Simulation summary

r2SCAN meta-GGA run on WC-type rhenium monocarbide finished: crystallographic density D_x = 16.49 g/cm3, cohesion energy = 7.39 eV/atom, N(E_F) = 0.362 per eV per atom
r2SCAN+rVV10 run on Y3Bi4O8Cl5 in No. 99 finished: crystallographic density D_x = 6.75 g/cm3, cohesion energy = 5.02 eV/atom